Calculated properties

Crystal  Space group  System  Method  Remark  Surface energy σ [J/m^2]
YSc2N3  P21/m  (100) surface, 11.3 Å film  DFT-HSE06  -  3.1
V2Pd  P4/nmm  (100) surface, 4.4 Å film  DFT (LDA)  doubtful: it includes the strain energy of another functional's geometry  2.8
YB2C2  I4/mcm  (101) surface, 10.6 Å film  DFT-HSE06  doubtful: it includes the strain energy of another functional's geometry  1.8
O′3-type Na3SbCo2O6  -  (010) facet, 13.6 Å thin film  BLYP  doubtful: it includes the strain energy of another functional's geometry  0.5
Zr5NO2  C2/c  (100) surface, 10.1 Å film  DFT-r2SCAN  -  2.3
Ca8PN4  F-43m  (001) surface, 10.5 Å film  DFT-HSE06  doubtful: it includes the strain energy of another functional's geometry  0.4
NbAu2  Cmcm  (001) surface, 4.8 Å film  DFT-PBEsol  -  1.2
In7Mg2  P-31m, #162  (0001) facet, 14.6 Å thin film  BEEF-vdW  doubtful: it includes the strain energy of another functional's geometry  0.4
Al2PdLa2  C2/m, #12  (110) facet, 8.4 Å thin film  DFT-HSE06  doubtful: it includes the strain energy of another functional's geometry  1.1
Pt3TaMg2  P4/mmm, #123  (110) facet, 8.1 Å thin film  DFT-r2SCAN  -  1.9
AgW5  Cmmm, #65  (010) facet, 13.9 Å thin film  EAM (force field)  -  3.3
Ga2Co  Cmcm, #63  (001) facet, 12.1 Å thin film  DFT-HSE06  doubtful: it includes the strain energy of another functional's geometry  1.5
CaMnOS  Cmc21  (100) surface, 3.7 Å film  PET-OMat-S (machine-learned potential)  not the ground state; doubtful: the cells may differ in a second way, such as a distortion that only some of them made, so their differences needn't come from the stated change  0.7
Sr2OTe  Cmcm, #63  (110) facet, 16.2 Å thin film  vdW-DF-cx  doubtful: it includes the strain energy of another functional's geometry  0.8
Sn4CdSe5  I4/m, #87  (100) facet, 14.0 Å thin film  DFT-r2SCAN  -  0.3
Fe4Mn  I4/mmm, #139  (001) facet, 21.0 Å thin film  DFT-PBEsol  -  3.1